1. In2Te3 [P-3m1]: r2SCAN+rVV10 average QTAIM atomic volume of In 20.3 Å^3, average QTAIM atomic volume of Te 38.9 Å^3
2. La₃MnN₅ [I4/mcm, no. 140]: DFT (r2SCAN) (remark: metallic, and in good metals electrons carry most of the heat) B/G ratio 2.03, speed of sound (longitudinal) 5.78 km s⁻¹, S-wave velocity V_S 3.15 km s⁻¹, mean sound velocity v_m 3.51 km s⁻¹, Debye temp. 427 K, amorphous limit of the lattice thermal conductivity 1.1 W/(m·K)
3. K₂MoO₈PYb [Ibca, no. 73]: DFT (r2SCAN) mean atomic volume 15.5 Å³/atom
4. Sr2VN3 [C2/c]: DFT (r2SCAN) slope of E_g versus pressure 45.1 meV/GPa, computed V(dE_g/dV) -3.81 eV, K 84.4 GPa
5. AcBaGaS₄ [P2₁/m, no. 11]: r2SCAN + SOC hole-band spin splitting 0.00 meV, VB spin-splitting coefficient α 0.00 eV Å, conduction-band spin splitting 0.00 meV, CB spin-splitting coefficient α 0.00 eV Å
6. O₂RhTl [P2₁/m, no. 11]: r2SCAN+rVV10 hole eff. mass (26° from [101]) 4.5 m_e, hole effective mass along the b axis 5.0 m_e, hole eff. mass (9° from [101̄]) 12 m_e
7. Cu₂NiO₆Te [I2₁2₁2₁, no. 24]: r2SCAN+U distance between the nearest copper and oxygen atoms 1.92 Å, distance between the nearest tellurium and oxygen atoms 1.92 Å, distance between the nearest nickel and oxygen atoms 2.01 Å
8. Ag₂RhY [I4/mmm, no. 139]: DFT (r2SCAN) absorption cross section per particle volume (C_abs/V) for a small sphere immersed in water, 400 to 700 nm 13 μm²/μm³, absorption cross section per particle volume (C_abs/V) for a small sphere immersed in water, 700 to 1350 nm 6.7 μm²/μm³